Simulation summary

Compound, System, Functional, Remark, log10(k_d/s⁻¹) for desorption at 200 °C, log10(k_d/s⁻¹) for desorption at 300 °C, log10(k_d/s⁻¹) for desorption at 400 °C
Al(iPr-amd)(CH3)2 adsorbed on Al-terminated NiAl(100), "iPr-amd: N,N'-diisopropylacetamidinate", detailed balance with unit sticking on rev-vdW-DF2, "this method missed its lab check on binding energies; some starts fell apart, so it may be short-lived", -1.8, 2.3, 5.2
ZrF3 adsorbed on Al-terminated D023-ZrAl3(110), -, detailed balance with unit sticking on optB88-vdW//rev-vdW-DF2, the same calculation in rev-vdW-DF2 missed its lab check on binding energies, -10.4, -5.5, -2.1